LiLaLuBiO6 [P21] by r²SCAN -> formation enthalpy -2.55 eV/atom
ZnP2Cl [P21/c] by r²SCAN -> formation enthalpy -0.56 eV/atom
Ba$_{3}$O$_{4}$ [Cmcm] by r²SCAN -> formation enthalpy -2.46 eV/atom
O$_{48}$Pb$_{16}$PdTi$_{12}$Zr$_{3}$ [P4mm] by r2SCANh -> formation enthalpy -2.46 eV/atom
LiNbO3-type GeO$_{3}$Zn by HSE06 -> formation enthalpy -1.57 eV/atom
GdH$_{2}$LiO [Pnma] by r²SCAN -> formation enthalpy -1.54 eV/atom
TiB [Immm] by r²SCAN -> formation enthalpy -0.80 eV/atom; vs experiment: TiB (Pnma): formation enthalpy = -160.25 kJ/mol (298 K)
Zr4V4Ge3Si [Cmcm] by r²SCAN -> formation enthalpy -0.77 eV/atom
ErNi6Pt24Pb [P4/mmm] by r²SCAN -> formation enthalpy -0.20 eV/atom
La6Pd16In7 [Fm-3m] by r²SCAN -> formation enthalpy -0.77 eV/atom
Al$_{5}$Cu$_{2}$Li$_{3}$S$_{6}$Se$_{4}$ [C222] by HSE06 -> formation enthalpy -1.16 eV/atom
AlGaMgO$_{6}$Sn [Pna2$_{1}$] by r²SCAN -> formation enthalpy -2.49 eV/atom
Zr3Pb2C2 [R-3m] by r²SCAN -> formation enthalpy -0.69 eV/atom
Ni$_{3}$Pt$_{5}$ [Cmmm] by r²SCAN -> formation enthalpy -0.10 eV/atom
Ba$_{24}$Hf$_{5}$HgO$_{36}$ [P$\bar{1}$] by r2SCAN0 -> formation enthalpy -2.96 eV/atom
LiAc2CuO2Se2 [P-4m2] by r²SCAN -> formation enthalpy -2.45 eV/atom
AlAuPd$_{6}$ [Cmcm] by r²SCAN -> formation enthalpy -0.37 eV/atom
Al$_{2}$Ir$_{2}$PtSbTa$_{3}$ [P$\bar{4}$m2] by r²SCAN -> formation enthalpy -0.72 eV/atom
GeIn$_{4}$Mg$_{2}$Na$_{8}$S$_{11}$Se$_{4}$SnTe [P1] by r²SCAN -> formation enthalpy -1.06 eV/atom
Lu6Ni3Zn2 [I4/mmm] by r²SCAN -> formation enthalpy -0.36 eV/atom
Ca$_{2}$Li$_{2}$Sn$_{2}$Te$_{5}$ [P$\bar{3}$m1] by r2SCAN+rVV10 -> formation enthalpy -1.10 eV/atom
PbCl2-type CaF$_{2}$ by r²SCAN -> formation enthalpy -4.21 eV/atom; vs experiment: CaF2 (fluorite, Fm-3m): formation enthalpy = -1219.6 kJ/mol, or -4.2134 eV/atom (298 K)
O$_{14}$S$_{2}$Sb$_{2}$Te [R$\bar{3}$] by r²SCAN -> formation enthalpy -1.25 eV/atom
Ni16GaSi31H [R3m], no spin by r²SCAN -> formation enthalpy -0.32 eV/atom